Calculated properties

Sn₉Si₇ in Cm, biaxial ε_∥ = +1.2%, (001) plane by DFT (PBEsol) → longest distance from Si to its first shell of neighbours 2.656 Å, strain normal to the (001) plane -1.177 %
MnFe3 in P4/mmm by MEAM (force field) → volume 11.8 Å³/atom
Sc₃In₂N₅ in C2/m by PET-OMAD-S (machine-learned potential) → bulk modulus 184 GPa
In₄Se₃S in P3m1 by DFT (r2SCAN) (remark: doubtful: it includes the strain energy of another functional's geometry) → formation energy -0.67 eV/atom
HfAlC₂ in P4/mmm by PW91 → density of states within about 0.2 eV of the Fermi level 0.608 states/eV per atom, mean Fermi velocity 4.267 10⁵ m/s
ScPbPI₂ in P-6m2 by HSEsol → calculated smallest direct gap 1.379 eV
hexagonal close-packed platinum by DFT (PBEsol) (remark: without LO-TO splitting) → highest zone-center phonon frequency 182 cm-1
indium monoselenide (InSe) in Pnnm, input structure in space group P21/c by DFT (LDA) → energy relative to the Pnnm structure -0.32 meV/atom